DFT results

With ωB97X-D3(BJ), we obtain for the reactant complex (RC) for the ligand-exchange reaction InF3 + GeH4 → InHF2 + GeH3F in the gas phase (singlet) a germanium–fluorine distance for the bond that the reaction forms of 3.16 Å and a Mayer bond order of the Ge–F bond formed in the reaction of 0.03.